Calculated properties

According to DFT-HSE06, a Se_{O} center in alpha-aluminum oxide (R-3c) (total spin moment of 0 μB in the +4 charge state and 1 μB in the +3 charge state) (remark: it has rearranged away from the named sites; one charge is never the lowest (negative U); an unsure charge correction; from an extrapolated curve; such barriers missed their lab check, and real ones can be far lower) has a classical electron-capture energy barrier from the crossing of the configuration-coordinate curves, initial charge +4 of 1.60 eV.
At the r2SCAN with semicore states level, an In atom (bonded to 6 O at 2.05 to 2.60 Å) in amorphous In-Zn oxide (In:Zn = 1:1) (defect-free, quenched sample 1) (remark: such values missed their lab check, which had only other elements; a learned potential made the glass; the sign means little, as η is near 1) shows a QCC C_Q for In-115 of 334 MHz.
According to r2SCAN+rVV10 on rev-vdW-DF2 geometries, an ordered monolayer of the phosphonic acid C8H19O3P (R-PO(OH)2 → RPO3H* + ½ H2, R = octyl) on clean Co(0001) (1-molecule cell, 4.76 molecules/nm²) (remark: not checked against measurements) has a reaction energy per molecule relative to the uncoated surface and gas-phase molecules (negative = favorable) of -2.48 eV and a bare-surface work function Φ_0 of 5.12 eV.
According to ωB97M-V//ωB97X-D3(BJ), gaseous Sn(SiH3)4 (name: tetrakis(silyl)tin) has an energy change on structural relaxation of the cation after vertical ionization of -0.94 eV.
According to ωB97M-V//ωB97X-D3(BJ), loss of I⁻ from gaseous LuI3⁻ to give LuI2 (remark: not checked against measurements) has a fragmentation energy at 0 K of 2.49 eV.
At the HSE06 ΔSCF on r2SCAN+rVV10 geometries level, an N atom (bonded to 2 C and Si) of gaseous (diethylamino)trimethylsilane (SiMe3(NEt2)) (isolated molecular species) shows a N 1s core ionization energy (vacuum-level reference, calibrated using one measured peak) of 403.44 eV and a N 1s BE shift from N with 3 bonded H neighbors in NH3 vapor of -2.08 eV.
According to ωB97M-V/SMD//B3LYP-D4, the aqueous-phase breaking of the Si-H bond of SiF3-H by the F⁻ ion (1 M etchant, 3 more waters treated explicitly, associative channel) (remark: this method missed its lab check) has a ΔE_el(separated reactants → reactant complex) of -19.6 kJ mol⁻¹, an electronic energy of formation of the first intermediate (adduct) from the isolated reactants of -99.4 kJ mol⁻¹, an electronic energy of TS2 (Si–O bond formation) relative to separated reactants of -84.9 kJ mol⁻¹, a relative electronic energy of the second intermediate (adduct, separated reactants set to zero) of -99.2 kJ mol⁻¹, an electronic energy of the third transition state relative to the separated reactants (Si-H breaks and 3 H transfers) of -29.1 kJ/mol and an electronic energy of the post-reaction complex with respect to the separated reactants of -161.3 kJ mol⁻¹.
According to r2SCAN+rVV10//rev-vdW-DF2, the reaction CH3N(CH2)CH2C(CH2)O* + O* → CH2N(CH2)CH2C(CH2)O* + OH* on the Cu(111) surface (remark: not checked against measurements) has an energy of reaction with all species adsorbed separately of 0.23 eV.